At the PBE level, tetragonal NiCoPtAl3 (P4mm, no. 99) (on the lattice of RhCoPtAl3) shows a magnetic moment per atom of 0.10 μB per atom.

According to PBE, monoclinic InAlO3 (Cc, no. 9) (+1.5% uniaxial strain along [010]) (remark: doubtful) has a mh* (harmonic average over directions) of 8.820 m_e.

According to PBE, tetragonal SrAl4 (I4/mmm, no. 139) has a mean atomic volume of 22.4 A^3/atom.

According to MACE-MPA-0 (machine-learned potential), monoclinic CaLa2ZrO6 (P21/c, no. 14) has a Voigt–Reuss–Hill shear modulus of 57.20 GPa and an E_VRH of 149.2 GPa.